[PBEsol] GeTi3 [Cmcm, orthorhombic], (110) facet, 10.0 Å thick: work function = 3.5 eV
[LDA] AlCaGa2Mg, film, in (100) orientation,, thickness of about 11 Å, with substitution of the outermost Al by In: work function = 4.1 eV
[HSE06] Cr2B [I4/mcm], (101) surface, 11.4 Å film: work function = 4.2 eV; vs measured: Cr2B (phase not stated): work function = 2.58 eV (298 K)
[PBEsol] BiKPb [P63mc, hexagonal], (10-10) facet, 12.0 Å thick: work function = 3.4 eV
[HSE12s+SOC] BaSr2Zn, film, in (110) orientation,, ~8 Å thick, indexed on the ordered crystal's axes, outermost Ba replaced by La: work function = 2.7 eV
[PBEsol] Cu2GaAsSe4 [I-42m], (100) surface, 11.4 Å film: work function = 5.5 eV
[r2SCAN] La4SrTe5 [I4/mmm, tetragonal], (100) facet, 6.8 Å thick: work function = 2.6 eV
[MS-B86bl] AuZr3 [P4/mmm, tetragonal], (110) facet, 11.3 Å thick: work function = 3.6 eV